Neutral cobalt on the silicon site (Co$_\text{Si}$) (site 2 of 3) in Co$_2$WSi$_3$ in P$\bar{4}$m2 (cell size N$_{atoms}$ = 24) was studied in DFT-r2SCAN (remark: doubtful: the moment doesn't fit the electron count, so bands are partly filled on this k-mesh), where its calculated gap between filled and empty levels equals 0.000 eV.